{"compound": "Mn1 O6 Sn1 Y2", "space_group": "#146", "system": "Bi-on-Y substitution (BiY) (site 2 of 2), sublattice concentration 1/8", "method": "DFT-LDA", "net μ_spin per cell [μB]": 20, "maximum spin magnetic moment on a single atom [μB]": 4.710}
{"compound": "Ge1 Ni2 O4", "space_group": "#227", "system": "H-on-O substitution (HO), sublattice concentration 1/16", "method": "PBEsol+U", "net μ_spin per cell [μB]": 15, "maximum spin magnetic moment on a single atom [μB]": 1.791}
{"compound": "rock-salt MgSe", "space_group": "#225", "system": "Ni-on-Mg substitution (NiMg), sublattice concentration 1/27", "method": "PBEsol+U", "net μ_spin per cell [μB]": 1.998, "maximum spin magnetic moment on a single atom [μB]": 1.531}
{"compound": "titanite-type CaGe2O5", "space_group": "C2/c", "system": "Fe substituting for Ge (6-fold site), 1 in 8", "method": "r²SCAN", "net μ_spin per cell [μB]": 4, "maximum spin magnetic moment on a single atom [μB]": 3.184}
{"compound": "half-Heusler LiZnAs", "space_group": "F-43m", "system": "neutral As interstitial, 48-atom cell", "method": "DFT-LDA", "remark": "doubtful: the moment doesn't fit the electron count, so bands are partly filled on this k-mesh", "net μ_spin per cell [μB]": 0.860, "maximum spin magnetic moment on a single atom [μB]": 0.229}
{"compound": "Ga1 In1 Se2", "space_group": "#51", "system": "Pb-on-In substitution (PbIn), sublattice concentration 1/8", "method": "r2SCAN+rVV10", "remark": "doubtful", "net μ_spin per cell [μB]": 0.111, "maximum spin magnetic moment on a single atom [μB]": 0.014}
{"compound": "F1 Ga1 S1", "system": "I-on-S substitution (IS) in a sheet, sublattice concentration 1/12", "method": "r²SCAN", "remark": "doubtful", "net μ_spin per cell [μB]": 0.498, "maximum spin magnetic moment on a single atom [μB]": 0.012}
{"compound": "La2Sn2O7", "space_group": "Fd-3m", "system": "Sr substituting for La, 1 in 8", "method": "SCAN+rVV10", "remark": "doubtful: the moment doesn't fit the electron count, so bands are partly filled on this k-mesh", "net μ_spin per cell [μB]": 0.684, "maximum spin magnetic moment on a single atom [μB]": 0.070}
{"compound": "stannite Cu2CdGeSe4", "system": "Sb-on-Cd substitution (SbCd), sublattice concentration 1/5", "method": "r²SCAN", "net μ_spin per cell [μB]": 1, "maximum spin magnetic moment on a single atom [μB]": 0.266}
{"compound": "6H-SiC", "system": "Cd-on-Si substitution (CdSi) (site 3 of 3), sublattice concentration 1/24", "method": "r²SCAN", "remark": "doubtful: the moment doesn't fit the electron count, so bands are partly filled on this k-mesh", "net μ_spin per cell [μB]": 0.875, "maximum spin magnetic moment on a single atom [μB]": 0.161}
{"compound": "stannite-type Cu2ZnGeSe4", "system": "Ir-on-Cu substitution (IrCu), sublattice concentration 1/8", "method": "MS1", "remark": "doubtful: the moment doesn't fit the electron count, so bands are partly filled on this k-mesh", "net μ_spin per cell [μB]": 1.036, "maximum spin magnetic moment on a single atom [μB]": 0.467}
{"compound": "kesterite Cu2ZnSnSe4", "system": "W-on-Cu substitution (WCu) (site 1 of 2), sublattice concentration 1/8", "method": "GGA-PBEsol", "remark": "doubtful", "net μ_spin per cell [μB]": 0.110, "maximum spin magnetic moment on a single atom [μB]": 0.080}
{"compound": "Ba3CaFe2O9", "space_group": "P-3m1", "system": "Al substituting for Fe, 1 in 4", "method": "GGA-PBEsol", "remark": "doubtful: the moment doesn't fit the electron count, so bands are partly filled on this k-mesh", "net μ_spin per cell [μB]": 2.502, "maximum spin magnetic moment on a single atom [μB]": 2.160}
{"compound": "Cs2 Ir1 O6 Pd1", "space_group": "#164", "system": "neutral interstitial Cs (Cs_i), 30 atoms per supercell", "method": "HSE", "remark": "not the ground state", "net μ_spin per cell [μB]": 8, "maximum spin magnetic moment on a single atom [μB]": 1.353}
{"compound": "La1 O6 Pt1 Sb1", "space_group": "#149", "system": "neutral missing Sb atom (VSb), 54 atoms per supercell", "method": "r²SCAN", "net μ_spin per cell [μB]": 5, "maximum spin magnetic moment on a single atom [μB]": 0.465}
{"compound": "rhombohedral perovskite LaGaO3", "system": "Ta-on-La substitution (TaLa), sublattice concentration 1/8", "method": "r²SCAN", "net μ_spin per cell [μB]": 2}
{"compound": "Ag3NO3Se", "space_group": "R3c", "system": "Bi substituting for Se, 1 in 4", "method": "r²SCAN", "net μ_spin per cell [μB]": 0.999, "maximum spin magnetic moment on a single atom [μB]": 0.134}
{"compound": "cubic perovskite SrSiO3", "system": "Nb-on-Si substitution (NbSi), 25% Nb doping", "method": "r2SCAN+SOC", "net μ_spin per cell [μB]": 0.997, "maximum spin magnetic moment on a single atom [μB]": 0.754, "maximum magnitude of the site-projected orbital moment [μB]": 0.323}
{"compound": "KSb2Se4", "space_group": "P-1", "system": "neutral Se-on-Sb antisite (5-fold site), 28-atom cell", "method": "GGA-PBEsol", "net μ_spin per cell [μB]": 1, "maximum spin magnetic moment on a single atom [μB]": 0.253}
{"compound": "scheelite-type BaWO4", "space_group": "I41/a", "system": "Cs substituting for Ba, 1 in 4", "method": "DFT-LDA", "net μ_spin per cell [μB]": 0.998, "maximum spin magnetic moment on a single atom [μB]": 0.091}
{"compound": "ScMnAsO", "space_group": "P4/nmm", "system": "Hf substituting for Sc, 1 in 8", "method": "r²SCAN", "remark": "doubtful", "net μ_spin per cell [μB]": 15.6}
{"compound": "hexagonal InGaO3", "space_group": "P63/mmc", "system": "Ta substituting for Ga, 1 in 6", "method": "r²SCAN", "remark": "doubtful: the moment doesn't fit the electron count, so bands are partly filled on this k-mesh", "net μ_spin per cell [μB]": 0.563, "maximum spin magnetic moment on a single atom [μB]": 0.173}
{"compound": "alpha-As2Te3", "space_group": "C2/m", "system": "Cr substituting for Te (site 3 of 3), 1 in 18", "method": "RS-DDH", "remark": "doubtful: the k-mesh, or the interpolation on it, may be too coarse", "net μ_spin per cell [μB]": 4}
{"compound": "VAl2B2O7", "space_group": "R32", "system": "Hf substituting for V, 1 in 4", "method": "r²SCAN", "net μ_spin per cell [μB]": 11, "maximum spin magnetic moment on a single atom [μB]": 2.459}
{"compound": "Al1 Lu1 Mg1 O4", "space_group": "#160", "system": "neutral antisite Mg on the Al sublattice (MgAl), 28 atoms per supercell", "method": "PBEsol+D3(BJ)", "net μ_spin per cell [μB]": 0.921, "maximum spin magnetic moment on a single atom [μB]": 0.069}
{"compound": "Co2 F6 Pb1", "space_group": "#162", "system": "neutral O interstitial (O_i), 27 atoms per supercell", "method": "WC", "net μ_spin per cell [μB]": 20, "maximum spin magnetic moment on a single atom [μB]": 2.862}
{"compound": "vacancy-ordered double perovskite Cs2TeBr6", "space_group": "Fm-3m", "system": "neutral Cs vacancy, 36-atom cell", "method": "DFT-LDA", "remark": "doubtful: the moment doesn't fit the electron count, so bands are partly filled on this k-mesh", "net μ_spin per cell [μB]": 0.760, "maximum spin magnetic moment on a single atom [μB]": 0.029}
{"compound": "AsS2", "space_group": "P21", "system": "Ga substituting for S (site 3 of 8), 1 in 16", "method": "r²SCAN", "net μ_spin per cell [μB]": 1, "maximum spin magnetic moment on a single atom [μB]": 0.096}
{"compound": "Ga1 Mg1 O4 V1", "space_group": "#74", "system": "Mn-on-vanadium substitution (Mn_V), sublattice concentration 1/4", "method": "HSE", "net μ_spin per cell [μB]": 10, "maximum spin magnetic moment on a single atom [μB]": 3.832}
{"compound": "Al1 As4 Ga6 Sb3", "space_group": "#8", "system": "neutral missing Sb atom (VSb) (site 3 of 3), 42 atoms per supercell", "method": "HSE", "remark": "doubtful", "net μ_spin per cell [μB]": 1}
{"compound": "Al1 Ga1 P2", "space_group": "#156", "system": "Pb-on-Al substitution (PbAl) (site 3 of 4), sublattice concentration 1/16", "method": "r²SCAN", "remark": "doubtful: the moment doesn't fit the electron count, so bands are partly filled on this k-mesh", "net μ_spin per cell [μB]": 0.556, "maximum spin magnetic moment on a single atom [μB]": 0.069}
{"compound": "stannite Cu2CdSiTe4", "space_group": "I-42m", "system": "Ta substituting for Cd, 20% Ta", "method": "PBEsol+SOC", "remark": "doubtful", "net μ_spin per cell [μB]": 0.493, "maximum spin magnetic moment on a single atom [μB]": 0.304, "maximum magnitude of the site-projected orbital moment [μB]": 0.168}